According to EV93, Hf2NbS3Te3 (P3m1, #156) has a density of electronic states g(E) within roughly 0.2 eV on either side of the Fermi level of 0.503 states/eV per atom.